At the HSE06 on r2SCAN geometries level, an In atom (bonded to 5 O; 3.94 Å from the defect) at an O vacancy holding two H (charge 0; as two H on metals; the missing O was bonded to 3 Zn; nearest metals Zn at 1.6 Å, Zn at 2.1 Å, Zn at 2.3 Å, Zn at 3.1 Å and In at 3.7 Å) in a-InGaZnO₄ cooled at a rate of 270 × 10¹² K/s (remark: such values missed their lab check, which had only other elements; a learned potential made the glass) shows a quadrupole coupling constant C_Q of ¹¹⁵In of 299 MHz.